Simulation summary

With ωB97M-V//PBE0-D3(BJ), we obtain for the gas-phase reaction Al(CH3CH(CH2)CH3)2I → AlH(CH3CH(CH2)CH3)I + CH3C(CH2)CH3 (remark: this method missed its lab check) a heat of reaction, ΔH, at 298 K of 113.1 kJ/mol.
With rev-vdW-DF2//PBE0-D3(BJ), we obtain for the gas-phase reaction Ta(CH3O)5 → Ta(CH3O)3(HCHO) + CH3OH (remark: not checked against measurements) a heat of reaction, ΔH, at 298 K of 180.5 kJ/mol.
Calculations on the gas-phase reaction Ti(CH3CH(CH3)O)4 → Ti(CH3CH(CH2)O)(CH3CH(CH3)O)2 + CH3CH(CH3)OH with RPBE//PBE0-D3(BJ) (remark: not checked against measurements) yield a heat of reaction, ΔH, at 298 K of 174.1 kJ/mol.
With ωB97M(2)//PBE0-D3(BJ), we obtain for the gas-phase reaction Ti(NMe2)(OMe)3 → TiH(OMe)3 + MeN=CH2 (remark: not checked against measurements) a ΔrH(298 K) of 186.7 kJ/mol.
With ωB97M(2)//PBE0-D3(BJ), we obtain for the gas-phase reaction Pt(hfac)2 + H2O → Pt(OH)(hfac) + Hhfac (hfac: hexafluoroacetylacetonato) (remark: not checked against measurements) a ΔrH(298 K) of 226.2 kJ/mol.
With CCSD(T)//PBE0-D3(BJ), we obtain for the gas-phase reaction Al(acac)I2 → Al(CH3C(O)CHC(CH2)O)I2 + H (acac: acetylacetonate) (remark: not checked against measurements) a heat of reaction, ΔH, at 298 K of 393.9 kJ/mol.
Calculations on the gas-phase reaction GeH3(tBu) → GeH4 + Me2C=CH2 with r2SCAN-D4//PBE0-D3(BJ) (remark: not checked against measurements) yield a ΔrH(298 K) of 88.2 kJ/mol.
With ωB97M-V//ωB97X-D3(BJ), we obtain for the gas-phase reaction HfI4 + SiH3NHSiH3 → Hf(N(SiH3)2)I3 + HI (second reactant: a molecular model of an imide bridge; surface modeled: silicon nitride) (remark: not checked against measurements; the new group bends back onto the metal, which a surface may not allow) a reaction enthalpy ΔHr (298 K) of 31.3 kJ/mol, a molar Gibbs energy change on reaction at 100 °C and a pressure of 1 bar of 40.3 kJ/mol, a molar Gibbs energy change on reaction at 200 °C and a pressure of 1 bar of 42.3 kJ/mol, a molar Gibbs energy change on reaction at 300 °C and a pressure of 1 bar of 44.0 kJ/mol and a molar Gibbs energy change on reaction at 400 °C and a pressure of 1 bar of 45.6 kJ/mol.